DFT results

OH-covered m-HfO<sub>2</sub>(-111) (terminal hydroxyls: 2.3 nm⁻², bridging hydroxyls: 2.3 nm⁻²), reaction [C6H6N]* + MoCl5 → Cl* + [C6H6N]MoCl4 at a full inhibitor layer of aniline (bound by aniline + OH* → C6H6N* + H2O; 4.6 per nm²), 1.31 nm² cell, gas at 10 Pa | transition-state theory on r²SCAN+rVV10 (remark: not checked against measurements; a higher saddle may lie on the way; an unconfirmed saddle; with estimated vibrations) | Arrhenius activation energy for reaction from the adsorbed state (400 °C): 2.90 eV | log10(A / s⁻¹) for the reaction from the adsorbed state at 400 °C: 12.0 | log10[k(400 °C)/s⁻¹] for the adsorbed precursor state reacting: -9.7 | log10 of the rate constant of the reverse reaction in s⁻¹ at 400 °C: -14.5 | lg of the reactive collision probability at the surface at 400 °C: -22.2